- bare bixbyite Y2O3(111), recoil ejection of O from the surface, one trajectory with 11.09 eV imparted along the outward normal to O lying 1.36 Å below the uppermost atom and held to the surface by 4 O-Y bonds, 1.94 nm² surface cell at 0 K: r2SCAN molecular dynamics magnetic moment within the O's atomic spheres (at 42.55 fs) 0.97 μB, magnetic moment within the O's atomic spheres (at 52.71 fs) 1.06 μB, magnetic moment within the O's atomic spheres (at 63.98 fs) 1.15 μB, magnetic moment within the O's atomic spheres (at 74.17 fs) 1.20 μB
- chlorinated monoclinic HfO2(-111), with 2.3 terminal Cl and 6.9 bridging Cl per nm², recoil ejection of O from the surface, kick 25° from the outward normal at a random open azimuth to the O atom, which has 3 O-Hf bonds to the surface and lies 2.20 Å below the highest atom, 1.31 nm² cell at 0 K, one trajectory after a recoil of 11.75 eV: r2SCAN molecular dynamics magnetic moment within the O's atomic spheres (at 5.37 fs) 0.00 μB, magnetic moment within the O's atomic spheres (at 10.55 fs) 0.00 μB, magnetic moment within the O's atomic spheres (at 17.28 fs) 0.71 μB, magnetic moment within the O's atomic spheres (at 27.72 fs) 0.96 μB, magnetic moment within the O's atomic spheres (at 42.41 fs) 1.23 μB, magnetic moment within the O's atomic spheres (at 54.99 fs) 1.39 μB
- fluorinated bixbyite In2O3(111), with 10.1 F per nm², recoil ejection of O from the surface, one trajectory with 7.199 eV imparted along the outward normal to O lying 1.27 Å below the uppermost atom and held to the surface by 3 O-In bonds, 1.78 nm² surface cell at 0 K: r2SCAN molecular dynamics magnetic moment within the O's atomic spheres (at 5.89 fs) 0.00 μB, magnetic moment within the O's atomic spheres (at 12.62 fs) 0.00 μB, magnetic moment within the O's atomic spheres (at 19.97 fs) 0.57 μB, magnetic moment within the O's atomic spheres (at 32.21 fs) 1.25 μB, magnetic moment within the O's atomic spheres (at 47.99 fs) 1.38 μB, magnetic moment within the O's atomic spheres (at 68.99 fs) 1.49 μB